Calculated properties

Compound & Space group & System & Method & Remark & Result \\
\hline
low-cristobalite SiO2(101) (single-silanol coverage: 4.9 nm⁻²) & - & band of the skeletal bend at C bonded to O and Ru (mixed with the skeletal bend at Ru bonded to seven C and O; the 3rd highest in wavenumber of 3 such; one mode per cell) at the reacting site before the step O-Ru(C5H5)(CO)2* + H2O → O-Ru(OH)(CO)2* + CpH (earlier: RuCpEt(CO)2 binds at O-H and loses Et as C2H6), cell area 1.6 nm² & r²SCAN+rVV10 & - & share of the assigned vibration in the band 59 % \\
hydroxylated (-111) surface of monoclinic HfO2 (2.3 terminal OH/nm², 2.3 bridging OH/nm², 2.3 H2O/nm²) & - & F atom (in C4F5; bonded to C; F-C 1.31 Å; one of 2 alike) of reacted hexafluorobutadiene (split into F (on Hf) and C4F5 (on O)), adsorbed at an areal density of 0.76/nm² & r²SCAN+rVV10 & other products may be lower & height relative to the topmost heavy atom of the surface before adsorption 5.0 angstrom \\
the reaction AlF3* → AlF2* + F* on Rh(100) & - & - & RPBE//rev-vdW-DF2 & - & Ea from the adsorbed reactant 0.95 eV; transition-state level on the energy profile, with the gas-phase reactant as zero 0.27 eV \\
wurtzite aluminum nitride & - & Ca-Y pair (Ca_Al–Y_Al), charge +1, spin 1, about Cs symmetry, nucleus: Ca with 5 N at 2.19 to 2.69 Å, part of the defect, 2.21 Å from the atom with the most spin & r²SCAN on HSE06 geometries & - & spin density integrated over the atom's Voronoi cell 0.097 electrons \\
silicon-I & - & Al-Te pair (Al_Si–Te_Si), charge 0, spin 1/2, about C3v symmetry, nucleus: Si with 4 Si at 2.36 Å, 4.26 Å from the atom with the most spin, mean of 3 alike & DD-PBE0 on HSE06 geometries & the cell is far too small for this state; rough, as it's sensitive to the k-mesh; the isotropic part lacks core polarization & isotropic hyperfine constant a(²⁹Si) -13.1 MHz; ²⁹Si anisotropic hyperfine parameter b (with A∥ = a + 2b) 0.08 MHz \\
intermediate minimum on the potential energy surface for the gas-phase ligand exchange Ga(C2H5)3 + Ga(CH3)3 → Ga(C2H5)2(CH3) + Ga(C2H5)(CH3)2 & - & off-path singlet with both the original and the newly formed bonds & ωB97X-D3(BJ) & - & molar entropy at 298 K and 1 bar referenced to the isolated reactants -198.5 J/(mol K); Ga···Ga separation in the additional bonding interaction between the two reactants 2.57 angstrom; Mayer bond index of the additional Ga–Ga bond between the reactant fragments 0.23; Hirshfeld partial charge summed over the first reactant's atoms 0.00 e \\
fluorinated α-Al2O3(0001) with 15.3×10¹⁴ F/cm² & - & ligand transfer F* + TiCl4 → Cl* + TiFCl3, which hands Cl to a top Al atom (originally bonded to 3 O and 3 F; already with 1 Cl in place of as many F), 1.37 nm² surface cell & HSE06-D3(BJ)//r²SCAN+rVV10 & r2SCAN+rVV10 missed its lab check on barriers; a higher saddle may lie on the way; a surface atom is also pulled from its site & activation energy Ea, referenced to the adsorbed state 2.25 eV; ETS relative to the separated reactants 1.71 eV; Ea,rev (from the adsorbed products) 0.21 eV \\
fcc Cu Σ27 (115)[1-10] STGB with Ni & - & occupying Cu lattice sites, 3.01 solutes per nm² & LAK + Landauer transport & the same calculation in r2SCAN missed its lab check on pure metals' clean boundaries; may depend on the cell's size; the solute hardly binds there; the solute's site lies off the boundary plane; may not be converged; the boundary changed form in its last relaxation & additional specific resistance due to the solute 0.030 fΩ m²; Sharvin-corrected specific resistance 0.155 fΩ m²; ⟨R⟩, average electron reflection probability 14.8 %; specific Landauer conductance (per unit area) 0.9597 ×10¹⁵ S/m² \\
monoclinic zirconia & No. 14 & Se substituting for O, on O bonded to 3 Zr at 2.09 Å on average, magnetization 1 μB per cell at charge +3 and 0 μB per cell at charge +2 & r²SCAN + one-dimensional multiphonon theory with HSE06 coupling & it has rearranged away from the named sites; one charge is never the lowest (negative U); the host also self-traps holes; the repulsion is overstated; depends on where the coupling is taken; such values missed their lab check badly, and real capture can be far faster & direct multiphonon-emission cross section for valence-band hole capture at 300 K, q = +2 7.1e-20 cm² \\
gaseous Re(O)Me & - & name: methyloxorhenium & binary-encounter-Bethe (BEB) theory on G0W0 levels//ωB97X-D3(BJ) & not checked against measurements & total electron-impact ionization cross section at 50 eV 10.5 Å²; total electron-impact ionization cross section at 70 eV 11.0 Å²; total electron-impact ionization cross section at 100 eV 10.7 Å²; total electron-impact ionization cross section at 200 eV 8.52 Å²; total electron-impact ionization cross section at 500 eV 5.05 Å²; total electron-impact ionization cross section at 1000 eV 3.07 Å² \\
non-crystalline silicon oxycarbide containing 9 atom % C but no H (simulation cell Si42C10O64) & - & reaction Si-C + HCl → Si-Cl + H-C of one molecule with one Si-C bond, avg. over 3 typical bond sites & rev-vdW-DF2 on r²SCAN+rVV10 geometries & barely checked against measurements; the glass is a bond-switching model; probably about 0.2 eV too low, to judge by coupled cluster on molecules & TS energy (relative to the isolated molecule and bare glass) 3.28 eV; reaction barrier measured from the molecule's most stable state beside the bond 2.56 eV \\
amorphous In-Ga-Zn oxide (In:Ga:Zn = 3:2:1) & - & Ga atom (bonded to 5 O; 3.60 Å from the defect) at an O vacancy holding two H (charge 0; as two H on metals; the missing O was bonded to 2 In and 1 Ga; nearest metals Ga at 2.0 Å, In at 2.0 Å, In at 2.2 Å, Ga at 3.2 Å and Ga at 3.4 Å) & LAK on r²SCAN geometries & such values missed their lab check; a learned potential made the glass & nuclear quadrupole coupling constant C_Q of ⁷¹Ga 17.7 MHz \\